First-principles data

Crystal	Space group	Case	Functional	Remark	Result
niobium monocarbide	Fm-3m, #225	Ru impurity, chemical potentials bounded by the elemental phases or spontaneous vacancy formation, competing compounds not considered	optB86b-vdW on r2SCAN geometries	the same calculation in r2SCAN missed its lab check; this route is in doubt	equilibrium activation energy Q for diffusion via Nb vacancies in the Nb-rich limit, measured from its lowest-energy site 7.73 eV; equilibrium Ea for C-vacancy-assisted diffusion from the ground-state site, Nb-rich 5.09 eV; equilibrium Ea for Nb-vacancy-assisted diffusion from the ground-state site, C-rich 7.61 eV; equilibrium activation energy Q for diffusion via C vacancies in the C-rich limit, measured from its lowest-energy site 5.47 eV
OH/NH-terminated β-Si3N4(0001) (6.0 OH/nm², 6.0 NH/nm²)	-	etch step (*N)2(*NH)Si(OH) + HCl(g) → (*N)(*NH)SiCl(OH) + *NH (HCl breaking the Si-N back bond (to *N)), 1.50 nm² supercell	transition-state theory on r2SCAN+rVV10	this method missed its lab check on barriers; the surface is metastable, as it has a lower form	log₁₀[r(1 Torr, 25 °C)/s⁻¹] for reaction from the gas phase (r per free site) -42.2; log₁₀[r(1 Torr, 250 °C)/s⁻¹] for reaction from the gas phase (r per free site) -23.1; log₁₀[r(1 Torr, 600 °C)/s⁻¹] for reaction from the gas phase (r per free site) -12.8; log10 of the rate constant in s⁻¹ for passage from the adsorbed state through the TS at 25 °C -37.9; log10 of the rate constant in s⁻¹ for passage from the adsorbed state through the TS at 250 °C -16.4; log10 of the rate constant in s⁻¹ for passage from the adsorbed state through the TS at 600 °C -5.0
quartz (silica)	P3221, #154	(F_O–H_i) defect complex, charge-state-specific ground-state geometry	DD-r2SCAN	the pair may not be bound; not checked against measurements	(0/2+) transition level above the valence band 4.66 eV; d(ET − EV)/dp, +2/0 level 110 meV/GPa; pressure dependence of the (+2/0) level depth below EC, d(EC − ET)/dP 19 meV/GPa
near-interfacial V_O in an amorphous Al2O3/InGaZn4O7 bilayer, both layers amorphous	-	2.6 Å into the amorphous InGaZn4O7 from interface 2, total charge +2, reaction: H in the O vacancy + H on a nearby anion → the vacancy + H2	r2SCAN + transition-state theory with a kT/h prefactor	one path at one site in one model; the reactants have a lower arrangement; not checked against measurements	log10 of the ZPE-corrected forward rate constant in s⁻¹ at 125 °C 9.6; log10 of the ZPE-corrected forward rate constant in s⁻¹ at 400 °C 11.2
amorphous Ga2O3	-	O atom (bonded to 3 Ga at 1.83 to 1.99 Å) (the higher in coupling of 2 such), defect-free, quenched sample 4	r2SCAN	such values missed their lab check; a learned potential made the glass	NQCC C_Q for ¹⁷O 6.62 MHz; ηQ 0.29
H-adatom-covered β-Mo2N(001) (Mo/N-terminated)	-	1.08 nm² surface supercell	optB88-vdW//rev-vdW-DF2	not checked against measurements	average formation energy per adsorbate with respect to H2 gas, 0.9 adsorbates/nm² -0.40 eV; average formation energy per adsorbate with respect to H2 gas, 3.7 adsorbates/nm² -0.38 eV; average formation energy per adsorbate with respect to H2 gas, 5.6 adsorbates/nm² -0.34 eV; average formation energy per adsorbate with respect to H2 gas, 7.4 adsorbates/nm² -0.34 eV; average formation energy per adsorbate with respect to H2 gas, 11.1 adsorbates/nm² -0.31 eV; average formation energy per adsorbate with respect to H2 gas, 13.0 adsorbates/nm² -0.26 eV
Y11Ni4In9	Cmmm	r2SCAN structure, axes c < a < b	HSE06	-	resistivity–mean free path product for transport along a, constant-λ approximation 46.7 ×10⁻¹⁶ Ω m²; resistivity–mean free path product for transport along b, constant-λ approximation 67.3 ×10⁻¹⁶ Ω m²; c-axis ρ₀λ figure of merit in the constant-mean-free-path approximation 15.0 ×10⁻¹⁶ Ω m²; resistivity × mean free path (constant MFP, based on direction-averaged conductivity) 29.2 ×10⁻¹⁶ Ω m²
O vacancy close to the o-Hf0.5Zr0.5O2(100)/a-SiO2 heterointerface	-	4.6 Å deep in the a-SiO2 layer measured from interface 2, bonded to 2 Si	r2SCAN	one site in one model; a metastable level in HSE06; the same calculation in HSE06 missed its lab check	defect charge transition energy (+1/0) above the valence band edge of orthorhombic Hf0.5Zr0.5O2 0.01 eV
gaseous TaCl4(OiPr)⁺	-	doublet, cation of: tetrachloro(isopropoxo)tantalum	ωB97X-D3(BJ)	-	most positive spin population of an individual chlorine atom from Hirshfeld analysis 0.49; Hirshfeld ρ_spin(OiPr) 0.00
MnP-type NiSi(010) / 4 atomic planes of bcc Ta(110) / bcc W(110) junction	-	stack listed bottom to top, 3:11:12 surface unit cells, maximum strain 0.9%, twist between close-packed rows of successive crystals 7° then 29°	r2SCAN + Landauer transport	this method missed its lab check on sharp joins of pure metals; an idealized interface; a lower structure may exist	specific resistance 3.39 fΩ m²; average reflected fraction of electrons incident from the lower NiSi crystal 63.4 %; electron reflection coefficient R (mean), top W side incidence 74.7 %; Landauer conductance per unit cross-sectional area 0.2036 ×10¹⁵ S/m²
hcp Ru(0001) with an ordered adlayer of one O atom per two primitive surface cells	-	p(2×1) pattern, 13 Å² surface cell	PBEsol + Boltzmann transport	the same calculation in r2SCAN missed its lab check; the layer's order was imposed	drift-momentum loss fraction 1 − p on electron scattering (specular = 0) 0.321; surface-scattering contribution to the resistivity–thickness product per surface, thick-film limit 2.31 μΩ cm nm
hydroxylated monoclinic ZrO2(-111) (bridging OH density 4.5 nm⁻²)	-	loss peak (mostly the O-H stretch of OH bonded to two Zr; the lower in wavenumber of 2 such) in the infrared difference spectrum (after less before, reacting groups only, field normal to the surface, 20 cm-1 line width) of the step O-H* + HfCl4 → O-HfCl3* + HCl, 1.3 nm² supercell	r2SCAN+rVV10	not checked against measurements; the product may have lower forms	IR int. loss (normalized per cell, height-matched single line) 9.7 km/mol
initially bare RuAl(110), after adsorbing 16.0 F per nm²	-	reaction F(g) → F(surface), 1.00 nm² cell	rev-vdW-DF2//r2SCAN+rVV10	r2SCAN+rVV10 missed its lab check; a rebuilt layer, which a real surface needn't reach; r2SCAN+rVV10's magnetism here may be an artefact	mean reaction energy between zero coverage and this coverage -5.21 eV
loss of one Cl atom from adsorbed BCl2 to the Co(0001) surface, leaving BCl* and Cl*	-	-	r2SCAN+rVV10//rev-vdW-DF2	the same calculation in rev-vdW-DF2 missed its lab check; the saddle has no imaginary mode on a rigid slab; the saddle is mainly another motion than the bond's breaking	reaction barrier measured from the adsorbed reactant 0.00 eV
clean C54 TiSi2(001) surface	-	surface Ti atom (bonded to H and 8 Si, and to C of the adsorbate; level with the adsorbate-free surface's top heavy atom) beside reacted Pt(MeCp)Me3 (split into C3H9Pt (on Si and Ti) and C6H7 (on Ti)), at a coverage of 0.64/nm²	r2SCAN ΔSCF on r2SCAN+rVV10 geometries	its lab check passed, but had no case like this; the thin slab distorts; the surface is metastable, as it has a lower form; its calibration, in a metal, may not carry over; other products may be lower	EB(Ti 2p3/2) (EF = 0, calibrated to one experimental line) 454.09 eV
initially bare Ir(111), after adsorbing 1.3 S per nm²	-	reaction 1/2 S2(g) → S(surface), 0.76 nm² cell	RPBE//r2SCAN+rVV10	r2SCAN+rVV10 missed its lab check	mean reaction energy between zero coverage and this coverage -2.58 eV
interstitially incorporated O2 molecule in amorphous indium-gallium oxide (In:Ga molar ratio of 1:2)	-	void-edge site that at charge 0 holds triplet O2 bound end-on to In, O–In = 2.61 Å, distal O not bonded to a metal	DD-PBE0	a learned potential made the glass; not checked against measurements, and a related check on crystals missed; one site in one model	effective correlation energy U 0.17 eV
Mo(110), with half a layer of O in threefold hollows (2×1)	-	surface Mo atom (bonded to O and 10 Mo, and to N of the adsorbate; 1.2 Å below the adsorbate-free surface's top heavy atom; one of 2 alike) beside intact adsorbed N2O, coverage 0.89 per nm²	r2SCAN+rVV10	at best metastable, as a reacted form is lower	d(Mo–O) 2.04 Å; shortest Mo–Mo bond 2.54 Å; maximum bond distance r_max(Mo–Mo) 3.50 Å; Mo–N(ads) bond length 2.05 Å
amorphous InGaZnO4 (cooled at 270 K/ps)	-	O atom (bonded to 3 In and 1 Ga; 3.00 Å from the defect) at an O vacancy holding one H (charge +1; as H on metal; the missing O was bonded to 1 In, 1 Ga and 1 Zn; nearest metals Ga at 1.8 Å, Zn at 1.9 Å, In at 2.2 Å, Zn at 3.2 Å and Ga at 3.2 Å)	r2SCAN	not checked against measurements; a learned potential made the glass; without the cell's charged background, about 0.2 eV higher per unit of positive charge; with the core hole its sign may differ	initial-state O 1s core-level binding energy shift relative to the O average in the defect-free film 0.46 eV; change in the atom's initial-state O 1s binding energy on introducing the defect 0.14 eV
WSi2	I4/mmm	free-standing 0.77 nm diameter [001] nanowire, 27 atoms per repeat, as W9Si18	PBEsol on rescaled r2SCAN geometries	not checked against measurements; run without spin, though it may be magnetic	formation energy per atom relative to the parent bulk crystal at 0 K 1.133 eV per atom; excess energy per unit nominal surface area at 0 K 2.61 J m⁻²
Zn and Hf co-doped wurtzite GaN (8.33% and 8.33% of cation sites, respectively)	-	zero external stress, random alloy modelled by one Ga40Zn4Hf4N48 SQS	r2SCAN+rVV10	-	(Z*11 + Z*22)/2 of Ga, mean, with axis 3 along c 2.67 e; average cc component of the Born effective charge tensor of Ga 2.80 e; (Z*11 + Z*22)/2 of Zn, mean, with axis 3 along c 1.92 e; average cc component of the Born effective charge tensor of Zn 2.09 e; (Z*11 + Z*22)/2 of Hf, mean, with axis 3 along c 3.49 e; average cc component of the Born effective charge tensor of Hf 4.16 e
MnP-type nickel monosilicide	-	point defect Cd_Ni	RPBE	not checked against measurements	relaxation volume 13.7 Å³; dE_f/dε for biaxial strain in the (001) plane, tension positive -185 meV/%; strain derivative of the defect formation energy under uniaxial tension along [100] -36 meV/%
reaction CH3C(CH2)CH2* → tmm* + H* on Ru/Si-terminated CsCl-type RuSi(110)	-	tmm: trimethylenemethane	optB88-vdW//rev-vdW-DF2	the same calculation in rev-vdW-DF2 missed its lab check	reaction barrier measured from the adsorbed reactant 1.09 eV
gas-phase dissociative electron attachment e⁻ + AlH3(SMe2) → AlH2(SMe2)⁻ + H	-	-	ωB97M-V//ωB97X-D3(BJ)	not checked against measurements	0 K thermochemical threshold energy 3.05 eV